## bare NiSi(010), in the setting Pnma, whose b is the shortest axis, surface Si atom (bonded to 4 Ni and Si, and to Ti and I of the adsorbate; level with the adsorbate-free surface's top heavy atom) beside intact adsorbed TiI4, coverage 0.89 per nm²
r²SCAN+rVV10 results
remark: the thin slab distorts; the surface is metastable, as it has a lower form; partly dissociated, with a bond stretched by over 18%; at best metastable, as a reacted form is lower
length of the shortest silicon–nickel bond: 2.26 Å
largest bond length d(Si–Ni): 2.44 Å
r(Si-Si): 2.44 Å
distance from surface Si to the bonded Ti atom of the adsorbate: 2.65 Å
distance from surface Si to the bonded I atom of the adsorbate: 2.75 Å